Calculated properties

| Crystal | Theory | Lowest-energy charge state for a mid-gap Fermi level [e] |
|---|---|---|
| Hf-site Re in free-standing 1T-HfSe2 single layer | rev-vdW-DF2 | 0.00 |